First-principles data

[r2SCAN+rVV10] α-cristobalite SiO2(101) slab bearing 4.9 single silanols (≡Si-OH) per square nanometer of surface, band of the antisymmetric Zr-Cl stretch of Cl bonded to Zr (one mode per cell) at the reacting site after the step Hf-O-H* + ZrCl4 → Hf-O-ZrCl3* + HCl (earlier: HfCl4 binds at O-H and loses Cl as HCl, then H2O replaces the grafted group's Cl with OH, releasing HCl (three times)), 1.6 nm² cell (remark: such values missed their lab check in r2SCAN+rVV10; the product may have lower forms): harmonic wavenumber = 410 cm-1, harmonic wavenumber with D in place of H = 417 cm-1
[DFT (r2SCAN)] wurtzite aluminum nitride (P63mc), interstitial H next to B replacing Al, charge +1, Cs symmetry, local vibrational mode: the 2nd highest of 3: harmonic wavenumber = 969 cm-1, harmonic wavenumber (D in place of the defect's H) = 961 cm-1, harmonic wavenumber (¹⁰B in place of ¹¹B at the defect's B) = 995 cm-1
[ωB97M-V/SMD//B3LYP-D4] intermediate in the aqueous cleavage of the Si-H bond of SiH(SiH3)2-H (a cluster model of silicon) by H2F3⁻, 3 further explicit waters, etchant at 1 mol/L, associative path; at this point: adduct: Si-H Wiberg bond order (bond to the leaving group) = 0.91, intrinsic atomic orbital charge on the central Si = 0.47 e, intrinsic atomic orbital charge on the leaving H = -0.17 e, Si-F Wiberg bond order (new bond) = 0.25
[r2SCAN+rVV10] (0001) face of beta-Si3N4 carrying 6.0 NH2 sites and 6.0 NH sites per nm², band of the bend of NH bonded to two Si (the lower in wavenumber of 2 such; one mode per cell) at the reacting site before the step N-H* + Hf(NEtMe)4 → N-Hf(NEtMe)3* + HNEtMe, 1.5 nm² cell: share of the named motion in the band = 74 %
[DFT (r2SCAN)] amorphous In-Ga-Zn oxide (In:Ga:Zn = 1:4:1), In atom (neighbours O at 2.03, 2.05, 2.08, 2.34 and 2.42 Å; nearest metal Ga at 3.02 Å; 4.96 Å from the defect) at an O vacancy (charge +1; the missing O was bonded to 1 Ga and 2 Zn; nearest metals Ga at 1.8 Å, Zn at 2.0 Å, Zn at 2.3 Å, Ga at 3.2 Å and Ga at 3.5 Å) (remark: not checked against measurements; a learned potential made the glass; this method's Ga and In couplings were 30 to 70% too small in two measured radicals; the isotropic part lacks core polarization; this form is never the stable one in HSE06): isotropic ¹¹⁵In hyperfine coupling = 171 MHz, principal ¹¹⁵In hyperfine value (smallest in size) = 168 MHz, principal ¹¹⁵In hyperfine value (middle in size) = 168 MHz, principal ¹¹⁵In hyperfine value (largest in size) = 177 MHz
[optB88-vdW//rev-vdW-DF2] Al(CH3CH(CH2)CH3)(EtCp) adsorbed on Al-terminated RuAl(100) (remark: the same calculation in rev-vdW-DF2 missed its lab check): formation energy (against Al(s), CH4(g) and H2(g)) = 8.00 eV
[CCSD(T)//ωB97X-D3(BJ)] the gas-phase dissociation LaCl3(PH3) → LaCl2(PH3) + Cl (remark: not checked against measurements): bond dissociation energy at 0 K = 5.48 eV
[DFT-LDA] perovskite-type SrHfO3 with 1 Hf and 1 vacancy, both on the Sr sublattice, per 8 formula units, lowest arrangement found, stress-free, space group Pmm2, pseudocubic axes a ≤ b ≤ c (remark: the same calculation in r2SCAN+rVV10 missed its lab check): soft-mode frequency along a = 45 cm-1, soft-mode frequency along b = 75 cm-1, soft-mode frequency along c = 167 cm-1, soft-mode share of the ionic permittivity along a = 0.42, soft-mode share of the ionic permittivity along b = 0.14, soft-mode share of the ionic permittivity along c = 0.11
[binary-encounter-Bethe (BEB) theory on Hartree-Fock orbitals with an ωB97M-V threshold] gaseous PdCl, name: palladium monochloride (remark: not checked against measurements; Hartree-Fock's electronic state may differ from DFT's): total electron-impact ionization cross section at 70 eV = 9.13 Å², total electron-impact ionization cross section at 100 eV = 8.88 Å², total electron-impact ionization cross section at 200 eV = 7.16 Å², total electron-impact ionization cross section at 500 eV = 4.30 Å², total electron-impact ionization cross section at 1000 eV = 2.63 Å²
[ωB97M-V/C-PCM//B3LYP-D4] GeH3–SnH3 + H2O (aqueous Ge–Sn cleavage, GeSn cluster model), 3 further explicit waters, in pure water, direct path with no adduct (remark: this method missed its lab check; the change with temperature is unreliable): log10 of the Eyring rate per bond in s⁻¹ (80 °C, in pure water) = -10.2, log10 of the Eyring rate per bond in s⁻¹ (160 °C, in pure water) = -7.1
[r2SCAN+rVV10] clean (110) surface of molybdenum, inhibitor layer of (diethylamino)trimethylsilane (bound by SiMe3(NEt2) → C4H10N* + SiC3H9*), 1.54 nm² cell (remark: this method missed its lab check on layers' densities and losses): saturation coverage (until sites run out or further molecules gain over 0.9 eV less than the first) = 1.3 molecules per nm²
[DFT (r2SCAN)] Cu (Fm-3m), Ir on Cu's site at the top of the slip by 1/2[1-10] on (110): Bader charge of Ir (on the site nearest the fault plane) = -0.63 e, distance from Ir to its nearest atom (on the site nearest the fault plane) = 2.407 Å, Bader charge of Ir (far from the fault) = -0.68 e, distance from Ir to its nearest atom (far from the fault) = 2.56 Å, relaxation volume (far from the fault) = 3.7 Å³